[DFT-LDA] BeHg3Zn2S6 (#8): calculated band gap = 0.3 eV
[revPBE] Li2CuO2 (#71): calculated band gap = 0.0 eV
[DFT (PBEsol)] Rb2Pd3Se4 (Fddd), +1.5% biaxial strain in the (001) plane, other dimensions held: calculated band gap = 0.9 eV
[DFT (PBEsol)] Mo4Ag (#139): calculated band gap = 0.0 eV
[DFT (PBE)] WMoSSe3 (#156), -1.5% isotropic strain within the (0001) plane: calculated band gap = 0.8 eV
[DFT (PBE)] Ni2SiGe (Pmc21), -1.5% uniaxial strain along [010]: calculated band gap = 0.0 eV
[r2SCAN0] zinc-blende HfC (#216): calculated band gap = 1.8 eV
[PBE0@PBE] SrSnO2 (P4mm): calculated band gap = 2.0 eV